Simulation summary

- bare amorphous InGaZnO4, surface Zn atom (bonded to 5 O; 3.0 Å below the adsorbate-free surface's top heavy atom) beside reacted AlEt3 (split into C4H10Al (on O) and C2H5 (on Ga)), coverage 0.86 per nm²: PBEsol ΔSCF on r²SCAN+rVV10 geometries (remark: its lab check passed, but had no case like this; one small patch, and a learned potential made the glass; its calibration, in a metal, may not carry over; other products may be lower) core-level Zn 2p3/2 binding energy (from the vacuum level of the adsorbate-free surface, calibrated to one measured line) 1027.15 eV